Simulation summary

Formula & Case & Functional & Remark & Classical capture barrier from the configuration-coordinate curves (electron capture at charge -1) [eV] & Marcus capture barrier (electron capture at charge -1) [eV] \\
\hline
A-La$_{2}$O$_{3}$ & bismuth-on-lanthanum substitution (Bi$_{\mathrm{La}}$), N↑ − N↓ equivalent to 1 μB at q = -1 and 0 μB at q = -2 & HISS & one charge is never the lowest (negative U); the same atoms are lower as another defect; such barriers missed their lab check, and real ones can be far lower & 0.03 & 0.03 \\